Formula	System	Method	Remark	Result
the reaction AlI3* → AlI2* + I* on Al/Sc-terminated Al3Sc(111) precovered with 8.6 Cl per nm²	1.16 nm² cell	harmonic transition-state theory on rev-vdW-DF2	this method missed its lab check on clean surfaces' barriers; the saddle has no imaginary mode on a rigid slab; may be too fast, as any rise to the separated fragments isn't counted	log10 of the forward rate constant in s⁻¹ (200 °C) 2.5; log10 of the forward rate constant in s⁻¹ (300 °C) 4.2; log10 of the forward rate constant in s⁻¹ (400 °C) 5.4
the reaction EtCpH* → (EtCp)* + H* on Rh(100)	EtCpH: 1-ethylcyclopentadiene	harmonic transition-state theory on optB88-vdW//rev-vdW-DF2	the same calculation in rev-vdW-DF2 missed its lab check on barriers	log10 of the forward rate constant in s⁻¹ (200 °C) 11.9; log10 of the forward rate constant in s⁻¹ (300 °C) 12.1; log10 of the forward rate constant in s⁻¹ (400 °C) 12.3; log10 of the backward rate constant in s⁻¹ (300 °C, per site at unit coverages) 4.1; log10 of the reaction probability per collision from the gas (300 °C) 0.0